Simulation summary

transition-state theory on ωB97M-V//r²SCAN+rVV10 gives the reaction Ru(C6H6)(chd) → Ru(C6H6)* + chd (with further changes of bonds; Ru(C6H6)(chd) = (benzene)(1,3-cyclohexadiene)ruthenium) on amorphous SiO2 with 4.1 OH per nm² (1.45 nm² cell, gas at 10 Pa) (remark: r2SCAN+rVV10 missed its lab check on sticking probabilities; a lower path may exist; one patch of a glass that a learned potential made; other bonds change too; the products lie above the transition state; the slab has a lower form) an Arrhenius parameter E<sub>a</sub> for the rate constant from the adsorbed state at 250 °C of 1.73 eV, a log10 of the rate constant from the adsorbed state in s⁻¹ at 250 °C of -3.9 and a log10 γ (γ = reaction probability per collision) at 250 °C of -11.9.
HSE06 on r²SCAN geometries predicts that a Ga atom (bonded to 4 O; 2.85 Å from the defect) at an O vacancy holding one H (charge +1; as H on metal; the missing O was bonded to 1 In and 2 Zn; nearest metals Zn at 2.0 Å, In at 2.1 Å, Zn at 2.3 Å, Ga at 2.8 Å and Ga at 3.0 Å) in am-InGaZnO<sub>4</sub> (remark: such values missed their lab check; a learned potential made the glass) has a ⁷¹Ga NMR quadrupolar coupling parameter C_Q of 16.8 MHz.
ωB97M-V/SMD//B3LYP-D4 gives the aqueous cleavage of the Si-Si bond of SiH(SiH3)2-SiH3 (a cluster model of silicon) by water (helped by NH3) (3 further explicit waters, etchant at 1 mol/L, associative path) (remark: this method missed its lab check) an electronic energy change from the isolated reactants to the product complex of -76.3 kJ mol⁻¹.
r²SCAN+rVV10 gives Sn_4 on bare Si(100)-p(2×2) featuring buckled surface dimers, no passivation (lowest heaped or upright form) a shortest Sn-Sn distance in the cluster of 2.89 Å, a d<sub>min</sub>(Si_surf) of 2.68 Å, a net Hirshfeld spin moment of the cluster of 0.8 Bohr magnetons and an adhesion energy relative to the free cluster frozen in its supported geometry (positive = bound) of 7.01 eV.
detailed balance with unit sticking on rev-vdW-DF2 gives cyclo[CH<sub>2</sub>CH<sub>2</sub>CH<sub>2</sub>CH<sub>2</sub>CH<sub>2</sub>CH<sub>2</sub>] on the Si termination of tetragonal MoSi<sub>2</sub>(112) (remark: this method missed its lab check on binding energies) a lg(k<sub>des</sub>/s⁻¹) at T = 200 °C of 10.9, a lg(k<sub>des</sub>/s⁻¹) at T = 300 °C of 11.6 and a lg(k<sub>des</sub>/s⁻¹) at T = 400 °C of 12.1.
HSE06-D3(BJ)//r²SCAN+rVV10 gives the etch step (*C)3SiH + CF3(g) → (*C)3Si• + CHF3(g) (CF3• taking H) on H-covered 4H-SiC(0001) with one adatom bound to each topmost Si (0.98 nm² cell) (remark: on the hexagonally stacked one of this polytype's two terraces) a calculated E<sub>g</sub> of the thin slab before reaction, surface states included of 3.44 eV, a slab HOMO energy vs. vacuum before the reaction step of -6.51 eV, a vacuum-referenced lowest unoccupied eigenvalue of the slab prior to the step of -3.07 eV, a calculated band gap of the thin slab at the transition state, including surface states of 2.72 eV, a calculated thin-slab band gap including surface states after the reaction step and removal of any gaseous product of 2.20 eV and a position of the slab's highest occupied electronic level after the step and loss of any gaseous product (vacuum level set to zero) of -5.62 eV.
r²SCAN+rVV10 gives phenol adsorbed on bare W(110) (coverage 0.88 per nm², intact) (remark: this method missed its lab check) an electronic adsorption energy ΔE<sub>ads</sub>, exothermic negative of -3.15 eV.
rev-vdW-DF2//r²SCAN+rVV10 predicts that the reaction Ru(dmpd)2 → C14H21Ru* + H* (by C-H scission; Ru(dmpd)2 = bis(2,4-dimethylpentadienyl)ruthenium) at a full inhibitor layer of bis(dimethylamino)dimethylsilane (bound by SiMe2(NMe2)2 → SiC6H17N2* + ½ H2; 1.9 per nm²) on bare Ru(0001) (1.57 nm² cell) (remark: not checked against measurements; the inhibitors move aside, over an unknown barrier) has a transition-state energy referenced to the reactants at infinite separation of 1.61 eV, an energy barrier with respect to the adsorbed state of 2.26 eV and a shift of the transition-state energy by the inhibitor, inhibited less uninhibited surface, each at its best site of 4.56 eV.
CCSD(T)//ωB97X-D3(BJ) gives gaseous MoF4Cl2 (name: dichlorotetrafluoromolybdenum) (remark: not checked against measurements; a large triples correction) a VEA of 4.21 eV, an adiabatic electron affinity E<sub>ea</sub> of 4.59 eV and an anion VDE of 4.79 eV.
r²SCAN+rVV10 gives the short-circuited MoN(0001)/Pca2_1-Hf<sub>0.5</sub>Zr<sub>0.5</sub>O<sub>2</sub>(001)/MoN(0001) heterostructure with each electrode terminated by its N plane (8 cation planes thick, ordered alloy, NiAs-type MoN strained to fit the film, abrupt single-domain model, polarization counted from cubic fluorite) (remark: not checked against measurements; the electrode is strained by up to 8.1%; an electrode reconstructed) a zero-field P<sub>z</sub> of the mid-film structure (cubic fluorite reference) of 59.3 μC/cm², a displacement field D in the middle of the film of 60.2 μC/cm² and a mid-film ε<sub>⊥</sub> (vs. bulk clamped to the film's in-plane lattice) of -0.4 %.
detailed balance with unit sticking on RPBE//rev-vdW-DF2 predicts that AlBrCl<sub>2</sub> adsorbed on the (110) facet of Al<sub>3</sub>Ta with Al as the terminating layer (remark: the same calculation in rev-vdW-DF2 missed its lab check on binding energies) has a lg(k<sub>des</sub>/s⁻¹) at T = 200 °C of 2.3, a lg(k<sub>des</sub>/s⁻¹) at T = 300 °C of 4.9 and a lg(k<sub>des</sub>/s⁻¹) at T = 400 °C of 6.6.
r²SCAN+rVV10 predicts that the etch step CH3F(g) → CH3 (on 1 O) + F (on 1 Ti) (CH3F breaking its C-F bond) on clean TiO<sub>2</sub>-terminated (001) surface of tetragonal SrTiO<sub>3</sub> (1.21 nm² cell) (remark: not checked against measurements) has an adsorption energy of the unreacted molecule (negative = exothermic) of -0.70 eV and an energy of the product relative to the separated reactants of -1.82 eV.